First-principles data

Within ωB97X-D3(BJ), gaseous SnMe3(SMe)⁺ (doublet, cation of: (methanethiolato)trimethyltin) is found to have a center–ligand internuclear distance R(Sn–C) of 2.112 angstrom, a Sn-S internuclear distance of 2.582 angstrom, a minimum bond angle θ(C–Sn–C) of 116 deg, a θ_max(C–Sn–C) of 118 deg and an angle between the Sn–C and Sn–S bonds of 99 deg.

gaseous SnMe3(OSiH3) was studied in PBE0-D3(BJ), where its distance from the central Sn to the ligand C atom equals 2.138 angstrom, its distance from the central Sn to the ligand O atom equals 1.987 angstrom, its IAO partial charge of the central Sn atom equals 1.39 e and its Q_Bader of the central Sn equals 1.82 e.

gaseous Sn(iPr)(NMe2)2⁺ (singlet, cation of: bis(dimethylamido)(isopropyl)tin) was studied in ωB97X-D3(BJ), where its center–ligand internuclear distance R(Sn–C) equals 2.126 angstrom, its center–ligand internuclear distance R(Sn–N) equals 1.942 angstrom, its angle between the Sn–C and Sn–N bonds equals 122 deg and its N–Sn–N valence angle equals 116 deg.

gaseous Sn(iPr)Cl3 was studied in PBE0-D3(BJ), where its distance from the central Sn to the ligand C atom equals 2.149 angstrom, its distance from the central Sn to the ligand Cl atom equals 2.320 angstrom, its IAO partial charge of the central Sn atom equals 1.24 e and its Q_Bader of the central Sn equals 1.88 e.

gaseous SnMe3Br was studied in PBE0-D3(BJ), where its distance from the central Sn to the ligand C atom equals 2.136 angstrom, its distance from the central Sn to the ligand Br atom equals 2.509 angstrom, its IAO partial charge of the central Sn atom equals 1.18 e and its Q_Bader of the central Sn equals 1.64 e.

Within ωB97X-D3(BJ), gaseous SnMe2(NH2)2⁻ (doublet, anion of: diamidodimethyltin) (remark: the ion is at best metastable) is found to have a center–ligand internuclear distance R(Sn–C) of 2.173 angstrom, a center–ligand internuclear distance R(Sn–N) of 2.201 angstrom, a C–Sn–C valence angle of 104 deg, an angle between the Sn–C and Sn–N bonds of 95 deg and a N–Sn–N valence angle of 164 deg.

Within ωB97X-D3(BJ), gaseous Sn(CH2tBu)Cl3 (name: trichloro(neopentyl)tin) is found to have a center–ligand internuclear distance R(Sn–C) of 2.113 angstrom, a center–ligand internuclear distance R(Sn–Cl) of 2.302 angstrom, a C-Sn-Cl bond angle (min.) of 110 deg, a largest C–Sn–Cl bond angle of 119 deg, a minimum bond angle θ(Cl–Sn–Cl) of 105 deg and a θ_max(Cl–Sn–Cl) of 106 deg.

gaseous SnMe(NH2)3 (name: triamido(methyl)tin) was studied in ωB97X-D3(BJ), where its Sn-C internuclear distance equals 2.121 angstrom, its center–ligand internuclear distance R(Sn–N) equals 2.013 angstrom, its C-Sn-N bond angle (min.) equals 108 deg, its largest C–Sn–N bond angle equals 120 deg, its minimum bond angle θ(N–Sn–N) equals 101 deg and its θ_max(N–Sn–N) equals 119 deg.

gaseous Sn(nBu)Cl3 was studied in PBE0-D3(BJ), where its distance from the central Sn to the ligand C atom equals 2.136 angstrom, its distance from the central Sn to the ligand Cl atom equals 2.316 angstrom, its IAO partial charge of the central Sn atom equals 1.25 e and its Q_Bader of the central Sn equals 1.89 e.